{"formula": "FeCoB2", "sg": "I-4m2", "case": "-0.75% biaxial strain in the (001) plane", "xc": "MACE-MPA-0 (machine-learned potential)", "volume [Å³ per atom]": 8}
{"formula": "monoclinic Li5Cr2Fe5O12", "sg": "C2, no. 5", "xc": "PBE+U", "volume [Å³ per atom]": 10}
{"formula": "PtFeNiAl", "sg": "F-43m", "xc": "PET-OMat-S (machine-learned potential)", "volume [Å³ per atom]": 13}
{"formula": "Sn4S7Se", "sg": "R3m", "case": "+3.6% biaxial strain in the (0001) plane", "xc": "PBEsol", "volume [Å³ per atom]": 25}
{"formula": "monoclinic AuInCl4", "sg": "C2/m, no. 12", "xc": "PBE+D3", "volume [Å³ per atom]": 27}
{"formula": "FeNi5", "sg": "P-3m1", "case": "-1.2% uniaxial strain along [0001]", "xc": "PBE", "volume [Å³ per atom]": 11}
{"formula": "rhombohedral MgIn2GeO6", "sg": "R3, no. 146", "xc": "PBEsol", "volume [Å³ per atom]": 11}
{"formula": "Fe3Au", "sg": "Pm-3m", "xc": "PBEsol", "volume [Å³ per atom]": 13}